Calculated properties

Task: estimate the SevenNet-0+D3(BJ) (machine-learned potential) result for monoclinic ZrHfGe$_2$O$_8$ (Cm, no. 8).
Answer: shear modulus (Hill average) 53.40 GPa, Young's modulus (Hill average) 145.4 GPa, Poisson's ratio (Hill average) 0.361, longitudinal speed of sound in a polycrystal 6.393 km/s, transverse speed of sound in a polycrystal 2.979 km/s and elastic Debye temperature 430.5 K

Q: What does LDA give for CuAgBi2O4 (C2/m)?
A: The shear modulus (Hill average) is 19.51 GPa, the Young's modulus (Hill average) is 53.65 GPa, the highest zone-centre vibration of the computed cell is 663.2 cm⁻¹, the Poisson's ratio (Hill average) is 0.375, the longitudinal speed of sound in a polycrystal is 3.490 km/s and the transverse speed of sound in a polycrystal is 1.562 km/s.

Task: estimate the PBEsol result for monoclinic In$_2$TlKCl$_4$ (P2/m, no. 10).
Answer: shear modulus (Hill average) 7.13 GPa, Young's modulus (Hill average) 19.30 GPa, Poisson's ratio (Hill average) 0.354, longitudinal speed of sound in a polycrystal 2.769 km/s and transverse speed of sound in a polycrystal 1.318 km/s

Task: estimate the EAM (force field) result for tetragonal AlMo$_2$W (P4$_2$/mmc, no. 131).
Answer: shear modulus (Hill average) 108.7 GPa, Young's modulus (Hill average) 283.6 GPa, elastic constant C11 417.0 GPa, elastic constant C12 141.3 GPa, elastic constant C13 152.2 GPa and elastic constant C33 460.9 GPa

Task: estimate the PBEsol result for rhombohedral Al$_5$NP$_3$As (R3m, no. 160).
Answer: shear modulus (Hill average) 36.98 GPa, Young's modulus (Hill average) 97.72 GPa, elastic constant C11 135.2 GPa, elastic constant C12 75.08 GPa, elastic constant C13 53.17 GPa and elastic constant C33 189.3 GPa

Q: What does PBEsol give for orthorhombic AlLuO$_3$ (Imma, no. 74)?
A: The shear modulus (Hill average) is 100.7 GPa, the Young's modulus (Hill average) is 259.2 GPa, the Poisson's ratio (Hill average) is 0.287, the longitudinal speed of sound in a polycrystal is 6.347 km/s and the transverse speed of sound in a polycrystal is 3.471 km/s.

Task: estimate the PET-OMat-S (machine-learned potential) result for tetragonal Ni$_2$Ta$_3$ (I4/mmm, no. 139).
Answer: shear modulus (Hill average) 42.68 GPa, Young's modulus (Hill average) 119.3 GPa, elastic constant C11 223.9 GPa, elastic constant C12 212.8 GPa, elastic constant C13 153.4 GPa and elastic constant C33 264.0 GPa

Q: What does PBEsol give for monoclinic ZnSiGeO$_5$ (C2/c, no. 15)?
A: The shear modulus (Hill average) is 69.82 GPa, the Young's modulus (Hill average) is 186.3 GPa, the highest zone-centre vibration of the computed cell is 898.7 cm⁻¹, the Poisson's ratio (Hill average) is 0.334, the longitudinal speed of sound in a polycrystal is 7.579 km/s and the transverse speed of sound in a polycrystal is 3.780 km/s.